Zr3InN2 [P63/mmc], neutral Zr vacancy (3-fold site), 36-atom cell
functional: DFT (r2SCAN)
mean outward shift of the defect site's first shell of neighbours: 0.081 Å
largest shift of a host atom: 0.121 Å

W2TiVO8 [P2/m], neutral missing O atom (next to 2 V and 1 W), periodic cell with 24 atoms
functional: DFT (r2SCAN)
remark: not the ground state
mean outward shift of the defect site's first shell of neighbours: -0.232 Å
largest shift of a host atom: 0.441 Å

TiWCo8Al2 [P3m1], neutral Ti-on-Co antisite defect (site 2 of 4), periodic cell with 36 atoms
functional: DFT (r2SCAN)
mean outward shift of the defect site's first shell of neighbours: 0.037 Å
largest shift of a host atom: 0.076 Å

CeAl2Ge2 [P-3m1], neutral Ce vacancy, 30-atom cell
functional: DFT-PBEsol
remark: doubtful
mean outward shift of the defect site's first shell of neighbours: -0.091 Å
largest shift of a host atom: 0.097 Å